{"formula": "monoclinic Sn₂Ni₂TiZr", "sg": "Pm", "xc": "DFT (r2SCAN)", "electron band mass [m_e]": 0.73}
{"formula": "Ru2MoGa", "sg": "Fm-3m", "xc": "DFT (r2SCAN)", "imaginary dielectric function ε2 (interband only) at 3 eV": 42, "imaginary dielectric function ε2 (interband only) at 5 eV": 11}
{"formula": "orthorhombic C₈H₆N₂", "sg": "P2₁2₁2₁", "xc": "r2SCAN+rVV10", "density-of-states mass of conduction electrons [m_e]": 14, "electron effective density of states (Nc) at 300 K [cm^-3]": 1.3e+21, "energy difference between the first and second conduction bands [eV]": 0.00, "hole effective mass mh* [m_e]": 3.9, "DOS effective mass m*_DOS (holes) [m_e]": 4.2, "Nv at 300 K [cm^-3]": 2.1e+20}
{"formula": "Mg2Pd4Ga3", "sg": "C2/m", "xc": "DFT (r2SCAN)", "C44 [GPa]": 30.7, "C55 [GPa]": 26.4, "C66 [GPa]": 39.0, "C15 [GPa]": -1.6, "C25 [GPa]": 21.1, "C35 [GPa]": 21.1}
{"formula": "olivine-type SnMn₂Se₄", "xc": "r2SCAN+rVV10", "electron occupation of the 3d subshell per manganese atom": 5.3, "Mn 3d-band center vs. VBM (occupied states) [eV]": -3.21, "electron occupation of the 5s subshell per tin atom": 1.3, "Sn 5s-band center vs. VBM (occupied states) [eV]": -8.87, "electron occupation of the 5p subshell per tin atom": 2.1, "electron occupation of the 4p subshell per selenium atom": 4.8}
{"formula": "monoclinic AgK₅Cl₆", "sg": "C2/m", "xc": "r2SCAN+rVV10", "average atomic basin volume of potassium from Bader analysis [Å³]": 20.8, "average atomic basin volume of silver from Bader analysis [Å³]": 21.7, "average atomic basin volume of chlorine from Bader analysis [Å³]": 35.7}
{"formula": "monoclinic BiGa₂Pd₈", "sg": "C2/m", "xc": "DFT (r2SCAN)", "electron occupation of the 4d subshell per palladium atom": 9.3, "barycentre of the filled part of the Pd 4d band referenced to the Fermi energy [eV]": -2.81, "electron occupation of the 4s subshell per gallium atom": 1.1, "barycentre of the filled part of the Ga 4s band referenced to the Fermi energy [eV]": -7.21, "electron occupation of the 4p subshell per gallium atom": 2.0, "barycentre of the filled part of the Ga 4p band referenced to the Fermi energy [eV]": -3.87}
{"formula": "orthorhombic La₄SbNSe₂", "sg": "Cmcm", "xc": "r2SCAN+rVV10", "DOS at EF [per eV per atom]": 0.56}